Calculated properties

V_Si near the Al₂O₃/Si(001) interface, Si region, 8.6 Å from its upper (001) boundary with Al₂O₃ (interface no. 1), 4 Si in the site's first coordination shell | TASK (remark: one site in one model; a nearby site is lower; a lower state of another sort isn't counted; the defect moves or rebonds away from this site; the same calculation in HSE06 missed its lab check) | 0/-1 CTL with respect to the VBM of Si: 0.53 eV
interstitial H near the SiO₂/Si(111) interface, amorphous SiO₂ layer, 5.2 Å away from interface 1, bonded to 1 hydrogen atom(s) when the charge is +1 and 1 when it is -1 | r2SCAN (remark: one site in one model; one charge is only metastable; its rebonding leaves an atom further out short of a bond; the defect moves or rebonds away from this site; the same calculation in HSE06 missed its lab check) | +1/0 CTL with respect to the VBM of Si: -0.02 eV
O vacancy with added 2 H near the interface of HfO2/SiO2 on Si(001) (model 2), d = 0.0 Å into Si, interface 1: upper Si(001)/SiO₂ | TASK (remark: one site in one model; a metastable level in HSE06; the same calculation in HSE06 missed its lab check) | +2/+1 CTL with respect to the VBM of Si: 0.26 eV
interstitial H near the Si₂N₂O/Si(001) interface, amorphous Si₂N₂O layer, 0.4 Å away from interface 2, bonded to 1 nitrogen atom(s) when the charge is +1 and 1 when it is -1 | TASK (remark: one site in one model; one charge is only metastable; the H stays a proton, with its electrons on the stack's own atoms; the same calculation in HSE06 missed its lab check) | +1/0 CTL with respect to the VBM of Si: 1.59 eV | +1/-1 CTL with respect to the VBM of Si: 1.15 eV
near-interface N–H complex (N on the Si site) in Si₄O₅N₂/Si(001), distance from interface 1 into the Si: 2.1 Å | r2SCAN (remark: one site in one model; a metastable level in HSE06; the passivant doesn't stay bonded at the defect; includes a wider rearrangement of the stack; its depth differs with its charge; the same calculation in HSE06 missed its lab check) | +2/+1 CTL with respect to the VBM of Si: 0.00 eV
interstitial H near the HfO₂/Si(001) interface, 7.9 Å into the Si from interface 2 (lower Si(001) face against HfO₂), q=+1 bonding 2 Si, q=-1 bonding 1 Si | HISS (remark: one site in one model; a metastable level in HSE06; its depth differs with its charge; the same calculation in HSE06 missed its lab check) | 0/-1 CTL with respect to the VBM of Si: 1.05 eV
interstitial H near the interfaces of ZrO₂ on an interfacial SiO₂ layer on Si(001), located 1.4 Å into the amorphous ZrO₂ film from interface 3, the second SiO₂/ZrO₂ interface, attached to 1 O at charge +1 and to 2 Zr at charge -1 | r2SCAN (remark: one site in one model; not converged with the cell's size; the same calculation in HSE06 missed its lab check) | +1/-1 CTL with respect to the VBM of Si: 0.27 eV
O vacancy near the interface of Hf₀.₅Zr₀.₅O₂/SiO₂ on the (001) surface of Si, 0.2 Å into the Si from interface 4, the lower (001) face of Si against SiO2, at a site bonded to 2 Si | TASK (remark: one site in one model; one charge is only metastable; the same calculation in HSE06 missed its lab check) | 0/-1 CTL with respect to the VBM of Si: 2.62 eV | 0/-2 CTL with respect to the VBM of Si: 1.96 eV | -1/-2 CTL with respect to the VBM of Si: 1.30 eV
interstitial H near the Si₃N₄/Si(001) interface, depth of 1.5 Å in amorphous Si₃N₄ from interface 2, 1 N neighbor(s) in charge state +1, 1 Si neighbor(s) in charge state -1 | TASK (remark: one site in one model; a metastable level in HSE06; the H stays a proton, with its electrons on the stack's own atoms; its depth differs with its charge; the same calculation in HSE06 missed its lab check) | 0/-1 CTL with respect to the VBM of Si: 0.26 eV